Calculations on the (100) surface of ZrCoPt2 in I4/mmm (5.8 Å film) with PBEsol yield an electronic DOS in a window of about ±0.2 eV centered on the Fermi energy of 1.205 states/eV per atom, a spin polarization near EF of -32.89 % and a largest local magnetic moment (spin contribution) of 1.742 μB.